First-principles data

LAK on r²SCAN geometries predicts that an O atom (neighbours Zn at 1.90 Å (which has 3 O), In at 2.09 Å (6 O), Zn at 2.10 Å (4 O), In at 2.47 Å (5 O); 3.44 Å from the defect) at an O vacancy (charge +1; the missing O was bonded to 1 In and 3 Zn; nearest metals In at 2.1 Å, Zn at 2.1 Å, Zn at 2.4 Å, Zn at 3.0 Å and Zn at 3.1 Å) in low-density a-InGaZnO4 model with ρ = 4.75 g·cm⁻³ (remark: a learned potential made the glass; it may ionize in a larger cell; this form is never the stable one in HSE06) has a local s spin magnetization inside the PAW sphere of 0.006 electrons and an α minus β p-electron population in the atom's PAW sphere of 0.040 electrons.